Computed values

| crystal | space group | system | theory | remark | result |
|---|---|---|---|---|---|
| InNb₈ | Fmmm | - | HSE06 hybrid DFT | - | calculated bandgap 0.0 eV |
| AlGa₂P₃ | Pmm2 | - | HSE06 hybrid DFT | doubtful: it includes the strain energy of another functional's geometry | heat of formation -0.6 eV/atom |
| BiPtEr | F4̄3m | biaxial ε_∥ = +1%, (001) plane | r2SCAN meta-GGA | - | largest local spin magnetic moment μ_spin 2.836 μB; strain-induced change in total energy 2.195 meV/atom; average of the two in-plane principal stresses (tension taken as positive) 1.588 GPa |
| ZnNa₃F₆ | R3 | - | r2SCAN meta-GGA | - | heat of formation -2.5 eV/atom |
| Ag2ZnPbS4 | I-4 | -1% biaxial strain in the (001) plane | r²SCAN+rVV10 | doubtful: the gap is so narrow that the bands may be crossed or inverted | calculated minimum direct band gap 0.018 eV |
| HBr phase III | - | - | GW (G₀W₀@PBE) | - | calculated minimum direct band gap 7.498 eV |
| SnHfO | P3m1 | - | HSE06 hybrid DFT | - | density of electronic states g(E) within roughly 0.2 eV on either side of the Fermi level 0.230 states/eV per atom; average Fermi velocity 9.058 10⁵ m/s |
| AlAu₂Ta | P6₃/mmc | - | PET-OMat-S (machine-learned potential) | - | heat of formation 0.0 eV/atom |
| ZnMo₃ | Pm3̄n | - | r2SCAN meta-GGA | - | heat of formation 0.0 eV/atom |
| Lu2Pt2Al | Immm | - | HISS | - | volume 20 Å³/atom |
| InAg₂Au₃ | P6̄m2 | applied [112̄0]–[0001] shear of +0.75% | PET-OMAD-S (machine-learned potential) | without LO-TO splitting | maximum zone-center phonon frequency (no LO-TO splitting) 161 cm^-1 |
| Nb3Rh | Fm-3m | - | HSE06 hybrid DFT | doubtful | average Fermi velocity 4.165 10⁵ m/s |
| BiCdSrK₂Sb | I2₁2₁2₁ | - | HSE06 hybrid DFT | - | calculated minimum direct band gap 0.847 eV |
| TiHf₂N₂ | R3̄m | applied [0001]–[11̄00] shear of +2.25% | r²SCAN+SOC | doubtful: the average over energy may be far from the value at the Fermi level itself, and can even change the other way | density of electronic states g(E) within roughly 0.2 eV on either side of the Fermi level 0.397 states/eV per atom |
| YAuO2 | R-3m | - | HSE06+BSE | - | optical transition energy (median) 5.851 eV |
| CrRb₂Br₄ | I4/mmm | - | r²SCAN+rVV10 | - | density of electronic states g(E) within roughly 0.2 eV on either side of the Fermi level 0.119 states/eV per atom; spin polarization P close to the Fermi level 100 %; largest local spin magnetic moment μ_spin 3.753 μB |
| PtCuPd₄Fe₂ | Cmmm | - | EAM (force field) | - | volume 14 Å³/atom |
| Zn₃CdS₂Se₂ | Amm2 | lattice parameters set to MgZn₃S₂Se₂ values | HSE06 hybrid DFT | - | calculated minimum direct band gap 2.311 eV |
| AuAgBaTe₂ | Cmme | - | DFT (PBEsol) | - | heat of formation -0.7 eV/atom |
| CrMoTa₂ | Fm3̄m | - | DFT (PBEsol) | - | density of electronic states g(E) within roughly 0.2 eV on either side of the Fermi level 0.819 states/eV per atom; average Fermi velocity 5.699 10⁵ m/s; Hill-averaged shear modulus G_H 75.92 GPa; VRH Young's modulus 206.0 GPa; C11 390.3 GPa; C12 163.9 GPa |
| Sr3Bi2 | P-3m1 | - | vdW-DF3-opt2 | - | heat of formation -0.9 eV/atom |
| TiLaC | Pmmn | lattice parameters set to LaScC values | r2SCAN meta-GGA | - | mean nearest-neighbor separation 2.308 Å; mean Ti-site bond distance (CN = 4) 2.241 Å |
| Mo₂NbTaP₄ | Pmm2 | - | PET-OMAD-S (machine-learned potential) | - | Hill-averaged shear modulus G_H 109.9 GPa; VRH Young's modulus 278.9 GPa; polycrystalline Poisson's ratio ν (Hill average) 0.268; longitudinal sound speed in the polycrystalline material 6.473 km s⁻¹; transverse acoustic velocity v_T in polycrystalline form 3.643 km s⁻¹; Debye temperature Θ_D from the average sound velocity 491.8 K |
| Mo₂Ta₃ | I4/mmm | - | HSE06 hybrid DFT | - | density of electronic states g(E) within roughly 0.2 eV on either side of the Fermi level 0.765 states/eV per atom |
| Ta₂Si | I4/mcm | - | PET-OMAD-S (machine-learned potential) | without LO-TO splitting | maximum zone-center phonon frequency (no LO-TO splitting) 408 cm^-1 |
| ZrSi2-type HfSi₂ | - | biaxial ε_∥ = +1%, (010) plane | r2SCAN meta-GGA | - | first-shell Hf bond distance (max.) 2.947 Å; ε_⊥ (normal to the (010) plane) -0.828 % |
| CdGeAsP | I2₁2₁2₁ | - | HSE06 hybrid DFT | - | calculated bandgap 1.1 eV |
| NbTiGe2 | P2/m | - | DFT (PBEsol) | without LO-TO splitting | maximum zone-center phonon frequency (no LO-TO splitting) 297 cm^-1 |
| NiRuTaW | Pmmm | - | optPBE-vdW | - | heat of formation -0.1 eV/atom |
| Ta3W | Immm | - | r2SCAN meta-GGA | - | electron-phonon resistivity at 300 K 12 μΩ-cm |
| HfBaAs₂O₈ | P3̄ | - | SevenNet-0 (machine-learned potential) | - | C44 27.55 GPa; polycrystalline Poisson's ratio ν (Hill average) 0.211; longitudinal sound speed in the polycrystalline material 3.654 km s⁻¹; transverse acoustic velocity v_T in polycrystalline form 2.211 km s⁻¹; Debye temperature Θ_D from the average sound velocity 286.8 K |
| Zn₂PdHf | F4̄3m | - | optB86b-vdW | - | density of electronic states g(E) within roughly 0.2 eV on either side of the Fermi level 0.418 states/eV per atom; average Fermi velocity 4.822 10⁵ m/s |